HSE06 gives a defect pair of substitutional fluorine on the oxygen site and substitutional nitrogen on the oxygen site in theta-aluminum oxide (lowest-energy configuration for each charge state) (remark: not checked against measurements) a lowest eigenvalue of the elastic dipole tensor in charge state -2, with the Fermi level at the VBM (positive for lattice expansion) of 8.4 eV, a middle of the three eigenvalues of the elastic dipole P, charge state q = -2, Fermi level pinned at the VBM, P > 0 for expansion of 12.8 eV and a largest eigenvalue of the defect force-dipole tensor at charge -2, with the Fermi level at the valence band edge (positive when the defect expands the lattice) of 14.8 eV.